DFT results

1. amorphous InGaZnO4 with a low mass density of 5.24 g cm⁻³, 10 O atoms (those within 4 Å of the defect) at an O vacancy holding one H (charge +1; as H on metal; the missing O was bonded to 2 Ga and 1 Zn; nearest metals Ga at 1.7 Å, Zn at 1.8 Å, Ga at 2.8 Å, Zn at 3.4 Å and Ga at 3.7 Å): r2SCAN (remark: not checked against measurements; a learned potential made the glass; the structure isn't a minimum in HSE06; includes a lasting rearrangement of the glass; without the cell's charged background, about 0.2 eV higher per unit of positive charge) mean initial-state O 1s binding-energy shift (relative to the same atoms without the defect) 0.24 eV